First-principles data

antipolar orthorhombic (Pbca) ZrO2 with Sr on 3.12% of the cation sites and compensating vacancies on 1.56% of the O sites, clamped to the polar phase's (001) plane at 0% biaxial strain, in its own lowest orientation, one quasi-random Zr31SrO63 cell
functional: PBEsol
remark: not checked against measurements
total energy difference with respect to the Pca2_1 ferroelectric film: -9.5 meV per formula unit

polar Pca2₁ orthorhombic ZrO2, on a (111) polar-phase template at +1% epitaxial strain, each phase in its own minimum-energy orientation
functional: r2SCAN
remark: not checked against measurements
total energy difference with respect to the Pca2_1 ferroelectric film: 0.0 meV per formula unit

polar orthorhombic HfO2 (space group 29) with a cation-site Ti fraction of 6.25%, film constrained in plane to the (111) net of the polar phase, biaxially strained by -1%, own lowest-energy orientation, alloy modeled by one Hf30Ti2O64 SQS
functional: r2SCAN
remark: not checked against measurements
total energy difference with respect to the Pca2_1 ferroelectric film: 0.0 meV per formula unit

Al-substituted polar orthorhombic Hf0.5Zr0.5O2 with Al on 6.25% of cation sites and 1.56% of the O sites vacant to compensate it, film constrained in plane to the (001) net of the polar phase, biaxially strained by -2%, own lowest-energy orientation, alloy modeled by one Hf15Zr15Al2O63 SQS
functional: PBEsol
remark: not checked against measurements
total energy difference with respect to the Pca2_1 ferroelectric film: -18.5 meV per formula unit